DFT results

formula  symmetry  functional  remark  ΔH_mix relative to Sc2Si2O7 (C2/m) and Sc2Ti2O7 (C2/m) [meV per atom]
O7Sc2SiTi  Cm  revTPSS  doubtful: it includes the strain energy of another functional's geometry  9.816